First-principles data

CuSn2Zn3O6 in P4mm | r2SCAN+rVV10 | mean atomic volume 14.5 Å^3/atom
In2AlBSb4 in Amm2 | PBEsol | DOS within ~0.2 eV of E_F 0.067 states/eV per atom
K2Li2MoO4 in C2/m | PBEsol | volumetric mass density 3.618 g cm⁻³ | average nearest-neighbor distance 2.072 Å | unit-cell edge length a 11.61 Å | lattice constant b 3.293 Å | cell parameter along the c axis 8.347 Å | β angle of the conventional unit cell 133.5 deg
CS2 in P42/mnm, at 6 GPa | HSE06+D3 (remark: doubtful) | directionally averaged hole effective mass (harmonic mean) 0.576 mₑ
In2O3 in Cmc21, +3% biaxial strain in the (001) plane, other dimensions held | HSE06 | average nearest-neighbor distance 2.018 Å | shortest O–X distance (X in the first shell) 1.981 Å | d_max from O to its first coordination shell 2.120 Å
Cd4Hg3S6Se in R3m | r2SCAN | unit-cell edge length a 4.203 Å | cell parameter along the c axis 72.02 Å | volumetric mass density 5.982 g cm⁻³ | average nearest-neighbor distance 2.563 Å
FeCo4Si in C2/m, on the lattice of FeCo4Ga | r2SCAN | DOS within ~0.2 eV of E_F 0.726 states/eV per atom | spin polarisation near the Fermi level -53.92 % | largest local spin magnetic moment μ_spin 2.933 μB
Mg4CuPdGe2 in P-6m2 | BEEF-vdW | DOS within ~0.2 eV of E_F 0.375 states/eV per atom
SrTiV2O8 in P-3m1, started as P-3m1 | HSE06 | unit-cell edge length a 5.489 Å | cell parameter along the c axis 6.730 Å | volumetric mass density 3.455 g cm⁻³ | average nearest-neighbor distance 1.786 Å | minimum pair distance r_min around V sites 1.626 Å
NaSrSb in P63/mmc, -0.5% uniaxial strain along [1-100] | SCAN+rVV10 | mean atomic volume 31.3 Å^3/atom
ordered HfSe0.75Te1.25, 2D form, +0.75% biaxial strain in its plane | PBEsol | vacuum work function 4.78 eV
trigonal Se | PBEsol | electron effective mass m* 0.29 mₑ